Calculated properties

1. (10-10) hexagonal Re2C surface (P6_3/mmc), film 9.9 angstroms in thickness: PBEsol+SOC vacuum work function 5.14 eV
2. Ge3Si3N8 (P-6), Sb substituting for Ge, 1 in 6: r2SCAN+rVV10 maximum spin magnetic moment on a single atom 0.204 Bohr magnetons